Computed values

We ran RPBE//rev-vdW-DF2 on Si₂H₆ adsorption on Ni-terminated δ-Ni₂Si(100), axes ordered b < a < c (remark: the same calculation in rev-vdW-DF2 missed its lab check) and found that its E_ads (negative if bound) is -2.06 eV and its formation energy with SiH₄(g) and H₂(g) as reference states is -1.94 eV.